DFT results

When gaseous W(CO)5(py) (py: pyridine) is calculated with PBE0-D3(BJ), the shortest W-C bond length (center to ligand) is 1.978 Å, the maximum W-C distance between the central atom and its ligands is 2.036 Å, the distance from the central W to the ligand N atom is 2.276 Å, the IAO partial charge of the central W atom is 0.24 e and the net Bader charge on the W center is 1.56 e.

When gaseous WCp⁻ (triplet, anion of: (cyclopentadienyl)tungsten) is calculated with ωB97X-D3(BJ) (remark: a ground state's spin is unsure), the minimum center–ligand bond length r(W–C) is 2.162 Å and the maximum centre-to-ligand W–C distance is 2.347 Å.

We ran ωB97X-D3(BJ) on gaseous WCp(CO)2(NO)⁻ (doublet, anion of: dicarbonyl(cyclopentadienyl)(nitrosyl)tungsten) and found that its minimum center–ligand bond length r(W–C) is 1.942 Å, its maximum centre-to-ligand W–C distance is 2.425 Å, its W–N distance is 1.884 Å, its C–W–C angle is 79 °, its ∠C–W–Cp is 126 ° and its angle subtended at W by C and N is 97 °.

When gaseous W(CO)5(OH2) (name: aquapentacarbonyltungsten) is calculated with ωB97X-D3(BJ), the minimum center–ligand bond length r(W–C) is 1.968 Å, the maximum centre-to-ligand W–C distance is 2.063 Å, the tungsten–oxygen distance (centre to ligand) is 2.358 Å, the θ_min(C–W–C) is 88 °, the maximum C-W-C angle is 178 ° and the smallest angle between W–C and W–O bonds at the same W atom is 90 °.

We ran PBE0-D3(BJ) on gaseous WCp2H2 and found that its shortest W-C bond length (center to ligand) is 2.216 Å, its maximum W-C distance between the central atom and its ligands is 2.330 Å, its distance from the central W to the ligand H atom is 1.693 Å, its IAO partial charge of the central W atom is 0.70 e and its net Bader charge on the W center is 1.53 e.

When gaseous W(CO)5 is calculated with PBE0-D3(BJ), the shortest W-C bond length (center to ligand) is 1.928 Å, the maximum W-C distance between the central atom and its ligands is 2.040 Å, the IAO partial charge of the central W atom is 0.23 e and the net Bader charge on the W center is 1.46 e.

We ran PBE0-D3(BJ) on gaseous W(CO)5(NCMe) (NCMe: acetonitrile) and found that its shortest W-C bond length (center to ligand) is 1.986 Å, its maximum W-C distance between the central atom and its ligands is 2.039 Å, its distance from the central W to the ligand N atom is 2.155 Å, its IAO partial charge of the central W atom is 0.25 e and its net Bader charge on the W center is 1.59 e.

We ran ωB97X-D3(BJ) on gaseous WCp(NO) (name: (cyclopentadienyl)(nitrosyl)tungsten) (remark: a ground state's spin is unsure) and found that its minimum center–ligand bond length r(W–C) is 2.261 Å, its maximum centre-to-ligand W–C distance is 2.413 Å, its W–N distance is 1.787 Å and its ∠(Cp_cent–W–N) is 135 °.

We ran ωB97X-D3(BJ) on gaseous W(C6H6)(CO)2 (name: (benzene)dicarbonyltungsten) and found that its minimum center–ligand bond length r(W–C) is 1.995 Å, its maximum centre-to-ligand W–C distance is 2.301 Å, its C–W–C angle is 90 ° and its C-W-C6H6 angle is 125 degrees.

We ran ωB97X-D3(BJ) on gaseous WCp2⁻ (doublet, anion of: bis(cyclopentadienyl)tungsten) and found that its minimum center–ligand bond length r(W–C) is 2.246 Å, its maximum centre-to-ligand W–C distance is 2.361 Å and its Cnt–W–Cnt angle (Cnt = cyclopentadienyl centroid) is 177 °.

We ran ωB97X-D3(BJ) on gaseous W(CO)4(SMe2)⁺ (doublet, cation of: tetracarbonyl(dimethyl sulfide)tungsten) and found that its minimum center–ligand bond length r(W–C) is 2.045 Å, its maximum centre-to-ligand W–C distance is 2.066 Å, its W–S distance is 2.333 Å, its θ_min(C–W–C) is 90 °, its maximum C-W-C angle is 179 ° and its smallest angle between W–C and W–S bonds at the same W atom is 90 °.

We ran ωB97X-D3(BJ) on gaseous WCpH2 (name: (cyclopentadienyl)dihydridotungsten) (remark: a ground state's spin is unsure) and found that its minimum center–ligand bond length r(W–C) is 2.318 Å, its maximum centre-to-ligand W–C distance is 2.364 Å, its tungsten–hydrogen distance (centre to ligand) is 1.766 Å, its smallest angle subtended at W by a Cp centroid and H is 131 °, its largest Cp(centroid)–W–H angle is 132 ° and its H–W–H angle is 97 °.

When gaseous W(CO)4(PH3) (name: tetracarbonyl(phosphine)tungsten) is calculated with ωB97X-D3(BJ), the minimum center–ligand bond length r(W–C) is 1.936 Å, the maximum centre-to-ligand W–C distance is 2.051 Å, the W–P distance is 2.460 Å, the θ_min(C–W–C) is 89 °, the maximum C-W-C angle is 177 ° and the smallest angle between W–C and W–P bonds at the same W atom is 90 °.

We ran ωB97X-D3(BJ) on gaseous WEtCl5⁺ (doublet, rearranged, cation of: pentachloro(ethyl)tungsten) and found that its shortest tungsten–carbon distance is 3.610 Å and its shortest tungsten–chlorine distance is 2.199 Å.

When gaseous W(C2Me2)(CO)5 (C2Me2: 2-butyne) is calculated with PBE0-D3(BJ), the shortest W-C bond length (center to ligand) is 1.987 Å, the maximum W-C distance between the central atom and its ligands is 2.426 Å, the IAO partial charge of the central W atom is 0.27 e and the net Bader charge on the W center is 1.52 e.

We ran ωB97X-D3(BJ) on gaseous W(CO)4 (name: tetracarbonyltungsten) and found that its minimum center–ligand bond length r(W–C) is 1.930 Å, its maximum centre-to-ligand W–C distance is 2.051 Å, its θ_min(C–W–C) is 87 ° and its maximum C-W-C angle is 174 °.

When gaseous W(CO)5(N2)⁺ (doublet, cation of: pentacarbonyl(dinitrogen)tungsten) is calculated with ωB97X-D3(BJ), the minimum center–ligand bond length r(W–C) is 2.071 Å, the maximum centre-to-ligand W–C distance is 2.105 Å, the tungsten–nitrogen distance (centre to ligand) is 2.201 Å, the θ_min(C–W–C) is 84 °, the maximum C-W-C angle is 180 ° and the smallest angle between W–C and W–N bonds at the same W atom is 90 °.

When gaseous W(C2H4)(CO)5 is calculated with PBE0-D3(BJ), the shortest W-C bond length (center to ligand) is 2.001 Å, the maximum W-C distance between the central atom and its ligands is 2.394 Å, the IAO partial charge of the central W atom is 0.28 e and the net Bader charge on the W center is 1.52 e.

We ran ωB97X-D3(BJ) on gaseous W(CO)4(NCMe) (name: (acetonitrile)tetracarbonyltungsten) and found that its minimum center–ligand bond length r(W–C) is 1.931 Å, its maximum centre-to-ligand W–C distance is 2.048 Å, its W–N distance is 2.187 Å, its θ_min(C–W–C) is 87 °, its maximum C-W-C angle is 173 ° and its smallest angle between W–C and W–N bonds at the same W atom is 93 °.